According to the study of adsorption in HSE06+D4 (starting from r2SCAN's structures), the (100) surface of Ca2Zr3O8 (space group C2/m) has an energy of adsorption of fluorine from D4-corrected HSE06 of 1.93 eV.

According to r²SCAN, tetragonal Er2CoAl4Ge2 (erbium cobalt aluminum germanide) (space group I4/mmm) (remark: 4f moments left out) has a magnetization M of 0.00 μB per atom.